compound  space group  theory  result
Ba<sub>2</sub>S<sub>3</sub>  I4<sub>1</sub>md, tetragonal  derived from diffusion Monte Carlo on cohesion (with LDA's fixed nodes) and from the RPA on formation and cohesion (on r2SCAN's orbitals)  RPA underbinding in the cohesive energy 0.06 eV/atom
Ca2Cu2O5  Pna21  r2SCAN+U+rVV10  G-modulus 35 GPa; Young's modulus 88 GPa
PbVO3  P4mm  derived from the RPA on the spins' coupling (on r2SCAN+U's orbitals)  E<sub>FM</sub> − E<sub>AFM</sub> for the lowest antiparallel configuration (RPA) 17 meV per magnetic atom
ZrTi<sub>4</sub>N  C2/c, monoclinic  DFT-r2SCAN  bulk modulus B<sub>0</sub> 135 GPa